Compound, Case, Functional, Remark, Result
HfO2/SiO2/Si0.75Ge0.25(001) (channel strained to Si), "Si dangling bond (backed by two Ge and one O) with added S (charge 0; spin moment 1 μB; 0.8 Å into the amorphous SiO2 from the Si0.75Ge0.25/SiO2 interface at the channel's lower face; nearest its centre are Si at 1.0 Å, S at 1.0 Å and O at 2.3 Å) in a stack", PBEsol on HSE06 geometries, atoms' shifts narrowly missed their lab check; one small model of the interface; the alloy is an ordered stand-in, defect-induced initial-state O 1s core-level shift for one atom 3.8 Å from the defect center -0.28 eV; defect-induced initial-state Si 2p core-level shift for one atom 3.8 Å from the defect center -0.16 eV; defect-induced initial-state Si 2p core-level shift for one atom 4.0 Å from the defect center -0.03 eV; defect-induced initial-state O 1s core-level shift for one atom 4.0 Å from the defect center -0.12 eV; defect-induced initial-state Si 2p core-level shift for one atom 4.1 Å from the defect center -0.23 eV; defect-induced initial-state O 1s core-level shift for one atom 4.2 Å from the defect center -0.24 eV
amorphous Al2O3 on amorphous InGaZn4O7, "O vacancy with added S (charge +6; 0.9 Å into the amorphous Al2O3 from the interface; nearest its centre are S at 0.0 Å, O at 1.5 Å and O at 1.5 Å) in a stack", PBEsol on HSE06 geometries, atoms' shifts narrowly missed their lab check; one small model of the interface; includes a wider rearrangement of the stack; an unsure alignment; atoms move off their sites; the passivant doesn't stay bonded at the defect, "defect-induced O 1s core-level binding energy shift (initial-state approximation, single atom at 1.5 Å from the defect centre, lower-valued of 2 groups there) 1.72 eV; defect-induced chemical shift of the oxygen 1s binding energy (initial state, one atom, higher-valued of 2 environments at 1.5 Å from the defect centre) 3.77 eV; defect-induced initial-state O 1s core-level shift for one atom 1.6 Å from the defect center 3.02 eV; defect-induced initial-state Zn 2p core-level shift for one atom 2.8 Å from the defect center 1.69 eV; defect-induced initial-state Al 2p core-level shift for one atom 2.9 Å from the defect center 1.72 eV; defect-induced ΔEB(O 1s) (initial state, one atom 3.0 Å from the defect center, 3rd highest of 3 distinct values there) 0.74 eV"
"HfO2 (monoclinic, (001) orientation) on SiO2 (amorphous)", "O vacancy (charge +2; 5.9 Å into the monoclinic HfO2 from the interface; nearest its centre are O at 2.1 Å, Hf at 2.3 Å and Hf at 2.3 Å) in a stack", PBEsol on HSE06 geometries, atoms' shifts narrowly missed their lab check; one small model of the interface, "defect-induced initial-state O 1s core-level shift for one atom 2.1 Å from the defect center 0.86 eV; defect-induced Hf 4f BE shift without final-state effects (mean of 2 atoms 2.3 Å from the defect center, lower signed value of the 2 site types there) 0.46 eV; defect-induced chemical shift of the hafnium 4f binding energy (initial state, one atom, higher-valued of 2 environments at 2.3 Å from the defect centre) 0.55 eV; defect-induced initial-state O 1s core-level shift for one atom 2.3 Å from the defect center 0.71 eV; defect-induced initial-state O 1s core-level shift for one atom 2.4 Å from the defect center 0.61 eV; defect-induced O 1s core-level binding energy shift (initial-state approximation, single atom at 2.7 Å from the defect centre, lower-valued of 2 groups there) 0.44 eV"
SiO2 on Si0.5Ge0.5(001) pseudomorphic to Si, "Si dangling bond (backed by two Si and one Ge, a model of the Pb1 centre) (charge -1; 0.7 Å into the Si0.5Ge0.5 from the interface; nearest its centre are Si at 0.0 Å, Si at 2.3 Å and Si at 2.3 Å) in a stack", PBEsol on HSE06 geometries, atoms' shifts narrowly missed their lab check; one small model of the interface; the alloy is an ordered stand-in, "defect-induced chemical shift of the oxygen 1s binding energy (initial state, one atom, higher-valued of 2 environments at 3.3 Å from the defect centre) -0.38 eV; defect-induced initial-state O 1s core-level shift for one atom 3.6 Å from the defect center -0.48 eV; defect-induced Si 2p core-level binding energy shift (initial-state approximation, single atom at 3.6 Å from the defect centre, lower-valued of 2 groups there) -0.36 eV; defect-induced chemical shift of the silicon 2p binding energy (initial state, one atom, higher-valued of 2 environments at 3.6 Å from the defect centre) -0.26 eV; defect-induced initial-state O 1s core-level shift for one atom 3.7 Å from the defect center -0.33 eV; defect-induced Si 2p BE shift without final-state effects (mean of 2 atoms 3.9 Å from the defect center) -0.38 eV"
Mo(110)/monoclinic HfO2(010)/Mo(110) stack, "interstitial O (1.5 Å outside the electrode's outer plane; nearest its centre are O at 0.0 Å, Hf at 2.1 Å and Mo at 2.2 Å) in a stack", PBEsol on r2SCAN geometries, atoms' shifts narrowly missed their lab check; one small model of the interface, defect-induced initial-state O 1s core-level shift for one atom 2.8 Å from the defect center 0.00 eV; defect-induced initial-state O 1s core-level shift for one atom 2.9 Å from the defect center 0.00 eV; defect-induced initial-state Mo 3d core-level shift for one atom 3.5 Å from the defect center -0.05 eV; defect-induced O 1s BE shift without final-state effects (mean of 2 atoms 3.5 Å from the defect center) 0.02 eV; defect-induced initial-state O 1s core-level shift for one atom 3.6 Å from the defect center -0.05 eV; defect-induced initial-state Mo 3d core-level shift for one atom 3.7 Å from the defect center 0.05 eV
TiN(001)/HfO2(010)/TiN(001) heterostructure with HfO2 in the monoclinic phase, "O vacancy (2.2 Å into the monoclinic HfO2(010) from the electrode's outer plane; nearest its centre are Ti at 2.3 Å, Hf at 2.3 Å and Hf at 2.3 Å) in a stack", PBEsol on r2SCAN geometries, "atoms' shifts narrowly missed their lab check; one small model of the interface; the stack has a lower, rebuilt form", "defect-induced O 1s BE shift without final-state effects (mean of 2 atoms 2.9 Å from the defect center, lower signed value of the 2 site types there) -0.01 eV; defect-induced chemical shift of the oxygen 1s binding energy (initial state, one atom, higher-valued of 2 environments at 2.9 Å from the defect centre) 0.04 eV; defect-induced N 1s BE shift without final-state effects (mean of 3 atoms 3.0 Å from the defect center) 0.05 eV; defect-induced initial-state N 1s core-level shift for one atom 3.1 Å from the defect center 0.04 eV; defect-induced initial-state Hf 4f core-level shift for one atom 3.1 Å from the defect center -0.08 eV"
Al2O3 on Ge(001), "O vacancy (charge +2; 3.5 Å into the amorphous Al2O3 from the interface; nearest its centre are O at 1.9 Å, Al at 1.9 Å and Al at 2.0 Å) in a stack", PBEsol on HSE06 geometries, atoms' shifts narrowly missed their lab check; one small model of the interface; includes a wider rearrangement of the stack, "defect-induced chemical shift of the oxygen 1s binding energy (initial state, one atom, higher-valued of 2 environments at 2.7 Å from the defect centre) 1.36 eV; defect-induced initial-state Al 2p core-level shift for one atom 2.8 Å from the defect center 0.87 eV; defect-induced initial-state O 1s core-level shift for one atom 3.1 Å from the defect center 0.88 eV; defect-induced initial-state O 1s core-level shift for one atom 3.2 Å from the defect center -1.37 eV; defect-induced initial-state O 1s core-level shift for one atom 3.4 Å from the defect center 0.65 eV; defect-induced initial-state Al 2p core-level shift for one atom 3.5 Å from the defect center 0.62 eV"
a-SiO2/a-InGaZnO4 stack (model 2), "O vacancy with added 2 H (charge +2; 1.1 Å into the amorphous SiO2 from the interface; nearest its centre are H at 1.3 Å, In at 1.4 Å and O at 1.6 Å) in a stack", PBEsol on HSE06 geometries, atoms' shifts narrowly missed their lab check; one small model of the interface, defect-induced initial-state O 1s core-level shift for one atom 3.7 Å from the defect center 1.40 eV; defect-induced initial-state O 1s core-level shift for one atom 3.8 Å from the defect center 0.93 eV; defect-induced initial-state O 1s core-level shift for one atom 3.9 Å from the defect center 0.79 eV; defect-induced initial-state Zn 2p core-level shift for one atom 4.3 Å from the defect center 0.66 eV; defect-induced initial-state In 3d core-level shift for one atom 4.3 Å from the defect center 0.84 eV; defect-induced initial-state In 3d core-level shift for one atom 4.6 Å from the defect center 0.90 eV
SiO2 on 4H-SiC(11-20), "N on C's site with added H (charge +2; 0.5 Å into the 4H-SiC from the interface; nearest its centre are Si at 1.0 Å, O at 1.1 Å and H at 1.8 Å) in a stack", PBEsol on HSE06 geometries, atoms' shifts narrowly missed their lab check; one small model of the interface, defect-induced initial-state O 1s core-level shift for one atom 3.7 Å from the defect center 1.27 eV; defect-induced initial-state O 1s core-level shift for one atom 3.8 Å from the defect center 1.05 eV; defect-induced initial-state C 1s core-level shift for one atom 4.2 Å from the defect center 0.91 eV; defect-induced initial-state C 1s core-level shift for one atom 4.3 Å from the defect center 0.92 eV; defect-induced initial-state O 1s core-level shift for one atom 4.6 Å from the defect center 0.83 eV
Al2O3 (amorphous) on Ga2O3(-201) (β phase), "interstitial H (charge +1; 0.5 Å into the amorphous Al2O3 from the interface; nearest its centre are H at 0.0 Å, O at 1.0 Å and O at 2.3 Å) in a stack", PBEsol on HSE06 geometries, atoms' shifts narrowly missed their lab check; one small model of the interface; the glass has partly ordered, "defect-induced initial-state O 1s core-level shift for one atom 1.0 Å from the defect center 2.52 eV; defect-induced initial-state O 1s core-level shift for one atom 2.3 Å from the defect center 0.35 eV; defect-induced ΔEB(O 1s) (initial state, one atom 2.4 Å from the defect center, 3rd highest of 3 distinct values there) 0.27 eV; defect-induced initial-state O 1s binding-energy shift for one atom 2.4 Å from the defect center (2nd highest value among 3 site types at that distance) 0.43 eV; initial-state contribution to the defect-induced O 1s binding-energy shift ΔEB of an individual atom 2.4 Å from the defect center (algebraically largest of 3 distinct shifts at that distance) 0.52 eV; defect-induced ΔEB(Al 2p) (initial state, one atom 2.4 Å from the defect center, 3rd highest of 3 distinct values there) 0.62 eV"
HfO2 on Si(110) with an interfacial SiO2 layer, "interstitial H (charge -1; 3.7 Å into the amorphous HfO2 from the SiO2/HfO2 interface nearest the channel's lower face; nearest its centre are H at 0.0 Å, Hf at 2.0 Å and Hf at 2.1 Å) in a stack", PBEsol on HSE06 geometries, atoms' shifts narrowly missed their lab check; one small model of the interface; includes a wider rearrangement of the stack, "defect-induced chemical shift of the oxygen 1s binding energy (initial state, one atom, higher-valued of 2 environments at 2.7 Å from the defect centre) -0.04 eV; defect-induced initial-state O 1s core-level shift for one atom 2.9 Å from the defect center 0.04 eV; defect-induced initial-state Hf 4f core-level shift for one atom 3.0 Å from the defect center -0.25 eV; defect-induced initial-state Hf 4f core-level shift for one atom 3.1 Å from the defect center -0.06 eV; defect-induced initial-state O 1s core-level shift for one atom 3.2 Å from the defect center -0.44 eV; defect-induced initial-state O 1s core-level shift for one atom 3.3 Å from the defect center -0.17 eV"
1L MoS2 covered by amorphous HfO2, "interstitial H (charge +1; 5.4 Å into the amorphous HfO2 from the interface; nearest its centre are H at 0.0 Å, O at 1.0 Å and O at 1.7 Å) in a stack", PBEsol on HSE06+D3(BJ) geometries, atoms' shifts narrowly missed their lab check; one small model of the interface, "defect-induced O 1s BE shift without final-state effects (mean of 2 atoms 2.8 Å from the defect center) 0.13 eV; defect-induced initial-state Hf 4f core-level shift for one atom 2.9 Å from the defect center 0.30 eV; defect-induced initial-state O 1s core-level shift for one atom 3.0 Å from the defect center 0.18 eV; defect-induced Hf 4f core-level binding energy shift (initial-state approximation, single atom at 3.0 Å from the defect centre, lower-valued of 2 groups there) 0.22 eV; defect-induced chemical shift of the hafnium 4f binding energy (initial state, one atom, higher-valued of 2 environments at 3.0 Å from the defect centre) 0.39 eV; defect-induced initial-state O 1s core-level shift for one atom 3.1 Å from the defect center 0.22 eV"
TiN(111)/o-Hf0.5Zr0.5O2/TiN(111) capacitor with 5.6 excess O atoms/nm², "N on O's site (1.5 Å outside the electrode's outer plane that the polarization points towards; nearest its centre are N at 0.0 Å, Ti at 2.1 Å and Hf at 2.1 Å) in a stack", PBEsol on r2SCAN geometries, atoms' shifts narrowly missed their lab check; one small model of the interface; the oxide has a head-to-head domain wall, defect-induced initial-state O 1s core-level shift for one atom 3.0 Å from the defect center -0.11 eV; defect-induced initial-state N 1s core-level shift for one atom 3.0 Å from the defect center -0.04 eV; defect-induced initial-state O 1s core-level shift for one atom 3.1 Å from the defect center -0.07 eV; defect-induced N 1s BE shift without final-state effects (mean of 2 atoms 3.1 Å from the defect center) -0.02 eV; defect-induced O 1s BE shift without final-state effects (mean of 3 atoms 3.2 Å from the defect center) -0.10 eV; defect-induced initial-state O 1s core-level shift for one atom 3.4 Å from the defect center -0.11 eV
Hf0.5Zr0.5O2 on Si(001) with an interfacial SiO2 layer, "interstitial H (charge +1; 4.9 Å into the amorphous Hf0.5Zr0.5O2 from the SiO2/Hf0.5Zr0.5O2 interface nearest the channel's upper face; nearest its centre are H at 0.0 Å, O at 1.0 Å and O at 1.8 Å) in a stack", PBEsol on HSE06 geometries, atoms' shifts narrowly missed their lab check; one small model of the interface, defect-induced initial-state O 1s core-level shift for one atom 3.5 Å from the defect center 0.08 eV; defect-induced initial-state Zr 3d core-level shift for one atom 3.6 Å from the defect center 0.04 eV
amorphous Al2O3 on monolayer MoS2, "O dangling bond (backed by two Al) (charge 0; spin moment 1 μB; 1.7 Å into the amorphous Al2O3 from the interface; nearest its centre are O at 0.0 Å, Al at 1.8 Å and Al at 1.9 Å) in a stack", PBEsol on HSE06+D3(BJ) geometries, atoms' shifts narrowly missed their lab check; one small model of the interface, defect-induced initial-state O 1s core-level shift for one atom 3.0 Å from the defect center -0.24 eV; defect-induced initial-state O 1s core-level shift for one atom 3.1 Å from the defect center -0.16 eV; defect-induced initial-state S 2p core-level shift for one atom 3.3 Å from the defect center -0.10 eV; defect-induced initial-state O 1s core-level shift for one atom 3.3 Å from the defect center -0.08 eV; defect-induced initial-state O 1s core-level shift for one atom 3.5 Å from the defect center -0.07 eV; defect-induced Al 2p BE shift without final-state effects (mean of 2 atoms 3.6 Å from the defect center) -0.10 eV
SiO2/Si(110) stack, "Si dangling bond (backed by two O and one Si) with added O (charge -1; 1.8 Å into the amorphous SiO2 from the interface; nearest its centre are O at 0.8 Å, Si at 0.8 Å and O at 2.0 Å) in a stack", PBEsol on HSE06 geometries, atoms' shifts narrowly missed their lab check; one small model of the interface, "defect-induced chemical shift of the oxygen 1s binding energy (initial state, one atom, higher-valued of 2 environments at 3.2 Å from the defect centre) -0.68 eV; defect-induced ΔEB(O 1s) (initial state, one atom 3.4 Å from the defect center, 3rd highest of 3 distinct values there) -0.79 eV; defect-induced initial-state O 1s binding-energy shift for one atom 3.4 Å from the defect center (2nd highest value among 3 site types at that distance) -0.22 eV; initial-state contribution to the defect-induced O 1s binding-energy shift ΔEB of an individual atom 3.4 Å from the defect center (algebraically largest of 3 distinct shifts at that distance) -0.14 eV; defect-induced Si 2p BE shift without final-state effects (mean of 2 atoms 3.5 Å from the defect center) -0.10 eV; defect-induced initial-state Si 2p core-level shift for one atom 3.6 Å from the defect center -0.07 eV"